Calculated properties

* Mg3HgZn2S6 in P1, P1 order with 47% unlike pairs: PBEsol energy measured from that of the Cm ordering with an unlike-pair fraction of 33% -0.557 meV per atom
* Sr3Au2Sn3Pb in No. 1, P1-ordered, unlike-pair fraction 50%: optB88-vdW (remark: doubtful: it includes the strain energy of another functional's geometry) energy measured from that of the Cm ordering with an unlike-pair fraction of 33% -4.670 meV per atom